According to r²SCAN, tetragonal Ga2Cu9Y in I4_1/amd, No. 141 has a cell volume per atom of 13.6 Å^3/atom.

At the r²SCAN level, Sc3C2 in R-3c shows a heat of formation of -0.55 eV/atom.

At the r²SCAN level, YRh4Ge2 in Pnma shows a germanium 4p occupation number per atom of 2.7 and a band center ε_4p − E_F of occupied Ge states of -4.22 eV.

According to r²SCAN, monoclinic CaCF in C2/m, No. 12 has a pressure coefficient of the band gap dE_g/dP of -66.2 meV/GPa, a calculated volume deformation potential of the band gap a_V of 4.41 eV, a calculated hydrostatic deformation potential of the lowest direct gap (dE/d ln V) of 3.18 eV and a bulk modulus (K) of 66.5 GPa.